Calculated properties

Calculations on wet etching of the Si-O bond of SiF₃-OAl(OH)₃⁻ by HF (cluster model of a silicate of Al) (3 further explicit waters, etchant at 1 mol/L, associative path) with r2SCAN-D4/SMD//B3LYP-D4 (remark: this method missed its lab check; includes the metal's uptake of water; the metal may hold too few waters; forms with a further bridge, which can be much lower, were left out) yield a Gibbs energy of the third intermediate relative to the separated reactants (adduct, 25 °C) of -16.1 kJ/mol, a Gibbs energy of the fourth intermediate relative to the separated reactants (adduct, 25 °C) of -9.5 kJ/mol, a Gibbs energy of the fifth transition state relative to the separated reactants (Si-O breaks, 25 °C) of 15.2 kJ/mol and a Gibbs energy of the product complex relative to the separated reactants (25 °C) of -4.1 kJ/mol.